DFT results

compound; space group; theory; bulk modulus [GPa]
tetragonal Sc5Bi4S; I4/mmm, no. 139; SevenNet-0 (machine-learned potential); 58